## a-InGaZnO (In:Ga:Zn = 1:4:1), O atom (bonded to 2 Ga and 1 Zn; 3.89 Å from the defect) at an O vacancy (charge +2; the missing O was bonded to 2 Ga and 1 Zn; nearest metals Zn at 2.0 Å, Ga at 2.4 Å, Ga at 3.0 Å, Zn at 3.5 Å and In at 3.6 Å)
LAK on r²SCAN geometries results
remark: such values missed their lab check; a learned potential made the glass
quadrupole coupling C_Q of ¹⁷O: 5.36 MHz

## a-InGaZnO (In:Ga:Zn = 4:1:1), O atom (bonded to 2 In and 1 Ga; 3.09 Å from the defect) at interstitial H (charge -1; as a hydroxyl; nearest metals In at 2.6 Å, In at 2.6 Å, In at 2.7 Å, Ga at 3.1 Å and In at 3.1 Å)
LAK on r²SCAN geometries results
remark: such values missed their lab check; a learned potential made the glass; metals trap two of the electrons, and in HSE06 such forms are almost never as stable as charge +1; includes a lasting rearrangement of the glass
quadrupole coupling C_Q of ¹⁷O: 3.14 MHz

## amorphous ternary oxide containing indium and gallium in a mole ratio of 2 to 1, O atom (neighbours Ga at 1.97 Å (which has 4 O), Ga at 2.10 Å (5 O), In at 2.12 Å (6 O), In at 2.23 Å (7 O); 1.89 Å from the defect) at an O vacancy (charge +2; the missing O was bonded to 2 In and 1 Ga; nearest metals Ga at 2.0 Å, In at 2.3 Å, In at 2.5 Å, Ga at 2.7 Å and In at 3.0 Å)
LAK on r²SCAN geometries results
remark: such values missed their lab check; a learned potential made the glass
quadrupole coupling C_Q of ¹⁷O: 1.65 MHz
field-gradient asymmetry η: 0.80

## amorphous In-Zn oxide (In:Zn = 5:1), O atom (bonded to 3 In and 1 Zn; 2.52 Å from the defect) at an O vacancy (charge 0; the missing O was bonded to 3 In; nearest metals In at 1.8 Å, In at 1.9 Å, In at 2.2 Å, Zn at 3.4 Å and Zn at 3.5 Å)
HSE06 on r²SCAN geometries results
remark: such values missed their lab check; a learned potential made the glass; it may ionize in a larger cell; includes a lasting rearrangement of the glass
quadrupole coupling C_Q of ¹⁷O: -2.42 MHz

## a-InGaZnO (In:Ga:Zn = 5:1:6), O atom (bonded to 2 In and 2 Zn at 1.97 to 2.24 Å), defect-free, quenched sample 6
r2SCAN results
remark: such values missed their lab check; a learned potential made the glass
quadrupole coupling C_Q of ¹⁷O: 1.88 MHz
field-gradient asymmetry η: 0.81

## amorphous In-Ga-Zn oxide (In:Ga:Zn = 1:2:1), O atom (bonded to 3 Ga at 1.83 to 1.91 Å), defect-free, quenched sample 7
HSE06 on r²SCAN geometries results
remark: such values missed their lab check; a learned potential made the glass
quadrupole coupling C_Q of ¹⁷O: 5.93 MHz

## amorphous ternary oxide containing indium and gallium in a mole ratio of 1 to 5, O atom (bonded to 3 Ga at 1.86 to 1.96 Å) (the higher in coupling of 2 such), defect-free, quenched sample 7
r2SCAN results
remark: such values missed their lab check; a learned potential made the glass
quadrupole coupling C_Q of ¹⁷O: 6.30 MHz
field-gradient asymmetry η: 0.04

## amorphous ternary oxide containing gallium and zinc in a mole ratio of 1 to 2, O atom (bonded to 1 Ga and 2 Zn; 2.98 Å from the defect) (the higher in coupling of 2 such) at an O vacancy with one H 4.0 Å away (charge -1; as H on metal; the missing O was bonded to 1 Ga and 2 Zn; the metals nearest to the vacant site are Zn at 1.4 Å, Zn at 1.7 Å, Ga at 2.1 Å, Ga at 3.1 Å and Zn at 3.2 Å)
HSE06 on r²SCAN geometries results
remark: such values missed their lab check; a learned potential made the glass; metals trap two of the electrons, and in HSE06 such forms are almost never as stable as charge +1
quadrupole coupling C_Q of ¹⁷O: 4.32 MHz

## low-density amorphous InGaZnO₄ (5.24 g/cm³), O atom (bonded to 4 In; to 2 In and 1 Ga without the defect; 2.11 Å from the defect) at an O vacancy with one H 3.9 Å away (charge -1; as H on metal; the missing O was bonded to 2 In and 1 Ga; the metals nearest to the vacant site are In at 1.6 Å, In at 2.0 Å, In at 2.9 Å, In at 3.5 Å and Ga at 3.5 Å)
LAK on r²SCAN geometries results
remark: such values missed their lab check; a learned potential made the glass; metals trap two of the electrons, and in HSE06 such forms are almost never as stable as charge +1
quadrupole coupling C_Q of ¹⁷O: 2.58 MHz

## amorphous ternary oxide containing indium and zinc in a mole ratio of 1 to 1, O atom (bonded to 2 In and 1 Zn; 3.20 Å from the defect) at an O vacancy with one H 2.3 Å away (charge -1; as H on metal; the missing O was bonded to 1 In and 3 Zn; the metals nearest to the vacant site are In at 1.5 Å, Zn at 1.7 Å, Zn at 1.9 Å, Zn at 2.4 Å and Zn at 3.4 Å)
HSE06 on r²SCAN geometries results
remark: such values missed their lab check; a learned potential made the glass; it may ionize in a larger cell; metals trap two of the electrons, and in HSE06 such forms are almost never as stable as charge +1
quadrupole coupling C_Q of ¹⁷O: 3.88 MHz

## amorphous-phase Ga₂O₃, O atom (bonded to 3 Ga; 3.56 Å from the defect) at interstitial H (charge -1; as H on metal; nearest metals Ga at 1.6 Å, Ga at 2.5 Å, Ga at 3.0 Å, Ga at 3.2 Å and Ga at 3.3 Å)
r2SCAN results
remark: such values missed their lab check; a learned potential made the glass; usually not the lowest form at this charge; includes a lasting rearrangement of the glass
quadrupole coupling C_Q of ¹⁷O: 5.40 MHz
field-gradient asymmetry η: 0.29

## amorphous In-Ga-Zn oxide (In:Ga:Zn = 1:3:6), O atom (bonded to 1 In and 2 Zn; 3.44 Å from the defect) at interstitial H (charge -1; as a hydroxyl; nearest metals Ga at 2.3 Å, Zn at 2.3 Å, Zn at 2.6 Å, Zn at 2.7 Å and Zn at 2.8 Å)
HSE06 on r²SCAN geometries results
remark: such values missed their lab check; a learned potential made the glass; metals trap two of the electrons, and in HSE06 such forms are almost never as stable as charge +1
quadrupole coupling C_Q of ¹⁷O: 4.93 MHz